Simulation summary

ScAlO3 in R3, R3-ordered, unlike-pair fraction 50% by PBE+D2 (remark: doubtful: it includes the strain energy of another functional's geometry) => ΔE_f -3.3 eV/atom
CdHgZn3Se5 in Imm2 by DFT-PBE => ΔE_f -0.6 eV/atom
GeTeO4 in Cmmm by SevenNet-l3i5 (machine-learned potential) => ΔE_f -1.1 eV/atom
MoGaAs in I4mm by PET-OMAD-S (machine-learned potential) => ΔE_f -0.3 eV/atom
Sr2LuIn in Fm-3m by revPBE (remark: doubtful: it includes the strain energy of another functional's geometry) => ΔE_f 0.0 eV/atom
Al4Ga3As7 in R3m, R3m-ordered, unlike-pair fraction 29% by DFT-r2SCAN (remark: doubtful: it includes the strain energy of another functional's geometry) => ΔE_f -0.6 eV/atom
LiHg in R-3m by DFT-PBE (remark: doubtful: it includes the strain energy of another functional's geometry) => ΔE_f -0.2 eV/atom [expt.: LiHg (Pm-3m): formation enthalpy = -88 kJ/mol, or -0.456 eV/atom]
IrPt2NiSi4 in Pm by SevenNet-0 (machine-learned potential) => ΔE_f -0.7 eV/atom